1. amorphous Ga-Zn oxide (Ga:Zn = 2:1), Ga atom (with a share of the trapped electrons; neighbours O at 1.86, 1.99 and 2.04 Å; nearest metal Zn at 2.56 Å; 3.43 Å from the defect) at interstitial H (charge -1; as a hydroxyl; nearest metals Ga at 2.4 Å, Ga at 2.4 Å, Ga at 2.7 Å, Zn at 2.8 Å and Ga at 3.1 Å): r²SCAN ΔSCF (remark: not checked against measurements; a learned potential made the glass; metals trap two of the electrons; includes a lasting rearrangement of the glass; without the cell's charged background, about 0.2 eV higher per unit of positive charge) core-level Ga 2p binding-energy shift (relative to its element's mean in the defect-free film) -0.66 eV
2. amorphous In-Ga-Zn oxide (In:Ga:Zn = 1:3:2), Ga atom (neighbours O at 1.82, 1.86 and 1.90 Å; H at 1.60 Å; nearest metal In at 2.97 Å; 1.6 Å from the defect) at an O vacancy holding one H (charge -1; as H on metal; the missing O was bonded to 2 In, 1 Ga and 1 Zn; nearest metals Ga at 2.1 Å, In at 2.2 Å, Zn at 2.2 Å, In at 2.4 Å and Zn at 3.2 Å): HSE06 ΔSCF on r²SCAN geometries (remark: not checked against measurements; a learned potential made the glass; it may ionize in a larger cell; metals trap two of the electrons, and in HSE06 such forms are almost never as stable as charge +1; without the cell's charged background, about 0.2 eV higher per unit of positive charge) core-level Ga 2p binding-energy shift (relative to its element's mean in the defect-free film) -0.23 eV
3. a-HfO$_{2}$/a-InGaZn$_{4}$O$_{7}$ stack, Ga atom (bonded to 3 O at 1.82 to 1.96 Å and 1 Zn at 2.40 Å; 2.0 Å from the defect's centre; 2.6 Å into the amorphous InGaZn4O7 from the interface) at an O vacancy (charge 0; 2.0 Å into the amorphous InGaZn4O7 from the interface) in a stack: r²SCAN ΔSCF on HSE06 geometries (remark: atoms' shifts narrowly missed their lab check; one small model of the interface; includes a wider rearrangement of the stack; atoms move off their sites) core-level Ga 2p binding-energy shift (relative to the mean line inside the amorphous InGaZn4O7 without the defect) -0.74 eV
4. amorphous phase of In-Ga-Zn-O with 2:3:1 cation stoichiometry, Ga atom (with a share of the trapped electrons; neighbours O at 1.88, 1.90 and 1.95 Å; nearest metal In at 2.63 Å; 1.7 Å from the defect) at an O vacancy (charge 0; the missing O was bonded to 1 In, 2 Ga and 1 Zn; nearest metals In at 1.6 Å, Ga at 1.7 Å, Ga at 2.3 Å, Zn at 2.8 Å and Ga at 3.4 Å): LAK ΔSCF on r²SCAN geometries (remark: not checked against measurements; a learned potential made the glass) core-level Ga 2p binding-energy shift (relative to its element's mean in the defect-free film) -0.66 eV
5. amorphous indium gallium oxide with an atomic In:Ga ratio of 3:1, Ga atom (neighbours O at 1.83, 1.83, 1.84 and 1.87 Å; nearest metal Ga at 3.14 Å), defect-free, quenched sample 6: LAK ΔSCF on r²SCAN geometries (remark: not checked against measurements; a learned potential made the glass) core-level Ga 2p binding-energy shift (relative to its element's mean in the defect-free film) -0.09 eV
6. amorphous indium gallium oxide with an atomic In:Ga ratio of 1:2, Ga atom (neighbours O at 1.83, 1.89, 1.90 and 1.91 Å; H at 1.74 Å; nearest metal In at 2.90 Å; 1.74 Å from the defect) at interstitial H (charge -1; as H on metal; nearest metals Ga at 1.7 Å, In at 1.9 Å, In at 2.4 Å, Ga at 2.9 Å and Ga at 3.4 Å): r²SCAN ΔSCF (remark: not checked against measurements; a learned potential made the glass; usually not the lowest form at this charge; without the cell's charged background, about 0.2 eV higher per unit of positive charge) core-level Ga 2p binding-energy shift (relative to its element's mean in the defect-free film) -0.46 eV
7. amorphous In-Ga oxide (In:Ga = 1:5), Ga atom (with a share of the trapped electrons; neighbours O at 1.90, 2.07 and 2.23 Å; nearest metal Ga at 2.99 Å; 1.5 Å from the defect) at an O vacancy (charge 0; the missing O was bonded to 3 Ga; nearest metals Ga at 1.5 Å, Ga at 2.0 Å, Ga at 2.1 Å, In at 3.5 Å and Ga at 3.7 Å): HSE06 ΔSCF on r²SCAN geometries (remark: not checked against measurements; a learned potential made the glass) core-level Ga 2p binding-energy shift (relative to its element's mean in the defect-free film) -0.76 eV
8. wurtzite GaN (P63mc), P on N's site next to S on N's site, charge +1, atom: Ga with 2 N at 1.89 Å, 1 P at 2.18 Å and 1 S at 2.25 Å, 2.2 Å from the defect: r²SCAN ΔSCF (remark: such values missed their lab check, which had only other elements) core-level Ga 2p binding-energy shift (relative to the perfect crystal) 0.56 eV, initial-state part of the Ga 2p shift (relative to the perfect crystal) 0.91 eV, final-state (screening) part of the Ga 2p shift (relative to the perfect crystal) -0.35 eV
9. a-Al$_{2}$O$_{3}$/a-In$_{3}$GaZn$_{2}$O$_{8}$ stack, Ga atom (bonded to 4 O at 1.85 to 1.92 Å; 4.8 Å from the defect's centre; 1.2 Å into the amorphous In3GaZn2O8 from the interface) at an O vacancy with added H (charge +3; 1.2 Å into the amorphous In3GaZn2O8 from the interface) in a stack: PBEsol ΔSCF on HSE06 geometries (remark: atoms' shifts narrowly missed their lab check; one small model of the interface; includes a wider rearrangement of the stack; atoms move off their sites; the passivant doesn't stay bonded at the defect) core-level Ga 2p binding-energy shift (relative to the same atom without the defect) 0.20 eV, initial-state part of the Ga 2p shift (relative to the same atom without the defect) 0.34 eV, final-state (screening) part of the Ga 2p shift (relative to the same atom without the defect) -0.14 eV
10. amorphous gallium zinc oxide with an atomic Ga:Zn ratio of 1:5, Ga atom (with a share of the trapped electrons; neighbours O at 1.88, 1.88 and 1.99 Å; nearest metal Zn at 2.50 Å; 2.54 Å from the defect) at interstitial H (charge -1; as a hydroxyl; nearest metals Zn at 2.3 Å, Zn at 2.4 Å, Zn at 2.5 Å, Ga at 2.5 Å and Zn at 2.7 Å): LAK ΔSCF on r²SCAN geometries (remark: not checked against measurements; a learned potential made the glass; metals trap two of the electrons, and in HSE06 such forms are almost never as stable as charge +1; includes a lasting rearrangement of the glass; without the cell's charged background, about 0.2 eV higher per unit of positive charge) core-level Ga 2p binding-energy shift (relative to its element's mean in the defect-free film) -0.21 eV
11. zinc-blende GaAs (F-43m), B on Ga's site next to a vacancy of As, charge +3, atom: Ga with 3 As at 2.39 Å, 3.0 Å from the defect: PBEsol ΔSCF on r²SCAN geometries (remark: such values missed their lab check, which had only other elements; one k-point can split like atoms by about 0.3 eV; less sure, as charge may have moved towards the hole) core-level Ga 2p binding-energy shift (relative to the perfect crystal) 1.07 eV